In4Se3S (P2/m) was studied in rVV10 (remark: doubtful: the gap is so narrow that the bands may be crossed or inverted), where its theoretical smallest direct gap equals 0.092 eV. a (11-20)-oriented Al3InN2As2 surface (P3m1) (9.1-Å-thick slab) was studied in HSE12s, where its theoretical smallest direct gap equals 0.834 eV.